calcium niobium oxide CaNb$_2$O$_6$ (space group C2/m, monoclinic), neutral calcium vacancy, 36-atom supercell
functional: HLE17
net spin magnetic moment per cell: 2 μB
maximum local spin moment: 0.305 μB

vanadium selenide VSe (space group Cmcm, orthorhombic), substitutional gold on the vanadium site, 1 out of 16
functional: r2SCAN+D3(BJ)
remark: doubtful: the moment doesn't fit the electron count, so bands are partly filled on this k-mesh
net spin magnetic moment per cell: 3.321 μB
maximum local spin moment: 2.539 μB

ordered In$_{0.25}$Al$_{0.75}$P (space group Pm, monoclinic), neutral antisite indium on the phosphorus sublattice (site 1 of 4), 32-atom supercell
functional: PBEsol
net spin magnetic moment per cell: 1.919 μB
maximum local spin moment: 0.220 μB

LaAsS (space group Pnma, orthorhombic), substitutional phosphorus on the sulfur site, 1 out of 8
functional: PBEsol
remark: doubtful: the moment doesn't fit the electron count, so bands are partly filled on this k-mesh
net spin magnetic moment per cell: 0.887 μB
maximum local spin moment: 0.360 μB

Sr2GeO4 (space group P21/c), Nb substituting for Ge, 1 in 4
functional: rSCAN
net spin magnetic moment per cell: 1 μB
maximum local spin moment: 0.624 μB

cesium sodium lead fluoride CsNaPbF$_6$ (space group P312, trigonal), neutral hydrogen interstitial, 27-atom supercell
functional: TM
net spin magnetic moment per cell: 1 μB
maximum local spin moment: 0.291 μB

Ga3Al3N5P (space group Pm), neutral Ga vacancy (site 2 of 3), 24-atom cell
functional: r2SCAN0
net spin magnetic moment per cell: 1 μB
maximum local spin moment: 0.589 μB

tantalum telluride TaTe$_4$ (space group C2/c, monoclinic), substitutional cobalt on the tantalum site, 1 out of 6
functional: HSE12
remark: doubtful: the moment doesn't fit the electron count, so bands are partly filled on this k-mesh
net spin magnetic moment per cell: 3 μB
maximum local spin moment: 2.539 μB

CsCl-type CoSi (space group Pm-3m), Nb substituting for Co, 25% Nb
functional: HSE03
remark: doubtful
net spin magnetic moment per cell: 1.872 μB
maximum local spin moment: 0.988 μB

Ir$_8$Co intermetallic (space group I4/mmm, tetragonal), neutral antisite cobalt on the iridium sublattice (next to 2 Co and 10 Ir), 27-atom supercell
functional: r2SCAN
remark: doubtful
net spin magnetic moment per cell: 5.627 μB

Cs2LiMnO4 (space group Cmc21), Fe substituting for Mn, 1 in 4
functional: PBEsol
net spin magnetic moment per cell: 9 μB
maximum local spin moment: 2.003 μB

lithium manganese bromide Li$_2$MnBr$_4$ (space group Cmmm, orthorhombic), substitutional selenium on the bromine site (5-fold site), 1 out of 16
functional: PBEsol+U
net spin magnetic moment per cell: 19 μB
maximum local spin moment: 4.600 μB

zinc indium selenide Zn$_3$In$_2$Se$_6$ (space group R3, rhombohedral), substitutional zirconium on the indium site (site 2 of 2), 1 out of 6
functional: PBEsol
remark: doubtful
net spin magnetic moment per cell: 0.250 μB
maximum local spin moment: 0.086 μB

lutetium copper oxide LuCuO$_2$ (space group P6$_3$/mmc, hexagonal), substitutional strontium on the lutetium site, 1 out of 8
functional: r2SCAN
net spin magnetic moment per cell: 1 μB
maximum local spin moment: 0.121 μB

SrFeO6I (space group P312), Cl substituting for I, 1 in 6
functional: r2SCAN+rVV10
remark: not the ground state
net spin magnetic moment per cell: 30 μB
maximum local spin moment: 4.045 μB

Ga$_7$P$_5$Sb$_2$ (space group Cm, monoclinic), substitutional zinc on the gallium site (site 3 of 7), 1 out of 21
functional: r2SCAN0
remark: doubtful
net spin magnetic moment per cell: 0.000 μB
maximum local spin moment: 0.000 μB

iron niobium oxide FeNbO$_4$ (space group C2/m, monoclinic)
functional: SCAN+rVV10
net spin magnetic moment per cell: 30 μB
maximum local spin moment: 4.149 μB

rhombohedral silver fulminate (AgNCO), substitutional phosphorus on the oxygen site, 1 out of 6
functional: r2SCAN
remark: doubtful
net spin magnetic moment per cell: 0.500 μB
maximum local spin moment: 0.076 μB

strontium bismuth oxide SrBi$_2$O$_4$ (space group C2/m, monoclinic), substitutional zirconium on the bismuth site (site 2 of 2), 1 out of 8
functional: MGGAC
net spin magnetic moment per cell: 1.001 μB

TlSe-type In$_{0.5}$Ga$_{0.5}$Te, substitutional cobalt on the indium site, 1 out of 8
functional: r2SCAN+rVV10
remark: doubtful: the run may have ended in a false, metastable or unconverged electronic or spin state
net spin magnetic moment per cell: 2.041 μB
maximum local spin moment: 2.203 μB

Ru$_2$IrCo intermetallic (space group P$\bar{6}$m2, hexagonal), substitutional platinum on the cobalt site, 12.5% Pt doping
functional: r2SCAN
remark: doubtful
net spin magnetic moment per cell: 12.24 μB
maximum local spin moment: 1.768 μB

ordered Ga$_{0.25}$Al$_{0.75}$P$_{0.5}$As$_{0.5}$ (space group P$\bar{4}$m2, tetragonal), neutral antisite aluminum on the arsenic sublattice, 32-atom supercell
functional: HSE06
remark: doubtful
net spin magnetic moment per cell: 0.000 μB

ordered Ge$_{1.5}$Si$_{1.5}$N$_4$ (space group P3, trigonal), neutral nitrogen vacancy (site 6 of 8), 28-atom supercell
functional: r2SCAN
net spin magnetic moment per cell: 0.999 μB
maximum local spin moment: 0.111 μB

yttrium indium aluminum nitride YInAl$_6$N$_8$ (space group Pm, monoclinic), substitutional mercury on the aluminum site (site 2 of 6), 1 out of 12
functional: r2SCAN
net spin magnetic moment per cell: 1 μB
maximum local spin moment: 0.296 μB